* Hg2SiTe4 (I-42m): MACE-MPA-0 (machine-learned potential) (remark: without LO-TO splitting) highest phonon wavenumber at q = 0 (without LO–TO splitting) 321 cm^-1
* Ti-Nb compound TiNb11 (Cmmm), -1% uniaxial strain along [100]: r2SCAN volume 17.9 Å^3/atom
* tungsten arsenide WAs (Cmcm), +3% biaxial strain in the (001) plane, other dimensions held: r2SCAN average distance from each atom to its closest neighbor 2.602 angstrom, shortest As–neighbor distance in the first coordination shell 2.582 angstrom, distance from As to its farthest first-shell neighbor 2.957 angstrom
* C19Cr2Fe3O19Sb2 (P-1), -1% uniaxial strain along [010]: r²SCAN+rVV10 E_strained − E_unstrained 0.079 meV/atom, σ_uniaxial (tensile > 0) -0.243 GPa
* barium lead tin oxide Ba2PbSn2O7 (I4/mmm), at 10 GPa: HSE06 calculated bandgap energy 4.43 eV
* CAsF5N2OSe2 (P21/c): r²SCAN+D3(BJ) conduction-band effective mass 4.12 m₀
* KLaSeTe (R3m): PET-OMat-S (machine-learned potential) incompressibility 28 GPa
* rock-salt PbTe (Fm-3m), +1.2% shear strain between [110] and [001]: r2SCAN calculated lowest direct band-gap energy E_dir 1.080 eV [expt.: unstrained PbTe (rocksalt, Fm-3m): smallest direct gap = 0.32 eV (300 K)]
* PdSeBr (C2/m), on the lattice of PdSBr: TASK conduction-band effective mass 0.44 m₀
* CdMg2As2O8 (P-1): r2SCAN (remark: doubtful) harmonic mean of the directional hole effective masses 3.403 m₀
* ordered Cd0.6Hg0.4Se0.8Te0.2 (Imm2): HSE06 volume 30.4 Å^3/atom
* Ti-W compound Ti4W5 (I4/mmm): HSE06 volume 16.1 Å^3/atom